compound & symmetry & system & functional & result \\
\hline
ordered Cd$_{0.6}$Zn$_{0.4}$Te & #160 & - & Stillinger-Weber (force field) & atomic volume 31.6 Å^3/atom \\
LaYO3 & Imma & - & PET-MAD-S 1.6 (machine-learned potential) & atomic volume 15.5 Å^3/atom \\
ordered AuMg$_{0.5}$Zn$_{0.5}$ & #123 & - & HSE06 & ΔE$_f$ -0.43 eV per atom \\
Sr3Ti2SnO9 & P-3m1 & -2.4% uniaxial strain along [11-20] & r2SCAN & atomic volume 12.3 Å^3/atom \\
SrInF$_6$ (strontium indium fluoride) & #225 & - & LDA & density of states N(E) averaged over approximately E$_F$ ± 0.2 eV 2.066 states/eV per atom; arithmetic mean of the Voigt and Reuss shear moduli 12.02 GPa; E$_{VRH}$ 33.40 GPa; C11 125.1 GPa; C12 13.25 GPa; C44 0.74 GPa \\
Ba$_2$AgCuSb$_2$ (barium silver copper antimonide) & #187 & - & HSE06 & calculated E$_g$ (direct) 0.939 eV; reciprocal of the direction-averaged inverse hole effective mass 0.117 m_0; arithmetic mean of the Voigt and Reuss shear moduli 29.68 GPa; E$_{VRH}$ 72.44 GPa; C11 98.86 GPa; C12 28.78 GPa \\
ordered Mg$_{0.25}$Zn$_{0.75}$Te & #115 & - & SevenNet-l3i5 (machine-learned potential) & ΔE$_f$ -0.58 eV per atom \\
Ba2Sr2Ti2Se7S & P1 & - & HSE06 & mass per unit volume 4.434 g/cm³; mean nearest-neighbour distance 2.583 angstrom; unit-cell parameter a 7.028 angstrom; lattice constant b 7.107 angstrom; lattice parameter c 8.918 angstrom; mean S NN distance 2.231 angstrom \\